| Formula | Symmetry | Case | Theory | Remark | Surface energy γ [J/m^2] |
|---|---|---|---|---|---|
| rock-salt RbCl | Fm-3m | (001) surface, 16.7 Å film | DFT (LDA) | doubtful: it includes the strain energy of another functional's geometry | 0.2 |
| rhombohedral ordered GaAs0.8Sb0.2(11-20) slab | R3m, #160 | 8.3 Å thin film | PET-MAD-S 1.6+D3(BJ) (machine-learned potential) | - | 0.8 |